Calculated properties

When the YPt2(111) (Fd-3m)/SrV2O6(001) (Pnma) interface is calculated with r2SCAN+rVV10 with HSE06 band edges (remark: this method failed a lab check: a barrier's change between two metals on one substrate), the electron barrier is 0.53 eV and the hole barrier is 3.68 eV.

We ran r2SCAN with HSE06 band edges on Hf on AlGaN2(000-1) (remark: this method failed its lab check) and found that its electron barrier is 0.13 eV and its hole barrier is 4.05 eV.

When a Pt2Si contact to AlGaN2(000-1) is calculated with r2SCAN with HSE06 band edges (remark: this method failed its lab check), the electron barrier is 1.83 eV and the hole barrier is 2.35 eV.

We ran r2SCAN+rVV10 with HSE06 band edges on TaN(100)/single-layer MoSSe (Se side down) (remark: this method failed a lab check: a barrier's change between two contacts, against spectra) and found that its electron barrier is 0.453 eV and its hole barrier is 1.494 eV.